First-principles data

stack of monoclinic ZrO2(010) between TiN(001) electrodes
functional: LAK
remark: one small model of the interface
number of Bader electrons gained by the electrode per interface area: -0.93 per nm²